DFT results

N,N'-dimethyl-2,4-pentanediimine (enamine) adsorbed on α-cristobalite SiO2(101) with 4.9 single silanols per nm², coverage 0.61 per nm², intact / r2SCAN+rVV10 (remark: at best metastable, as a reacted form is lower in r2SCAN+rVV10) / slab deformation energy 0.33 eV / distortion energy of the adsorbate, E_dist,ads 0.13 eV / adsorbate-surface interaction energy E_int at the adsorbed geometry -1.63 eV / adsorption energy contribution from nonlocal vdW correlation -0.40 eV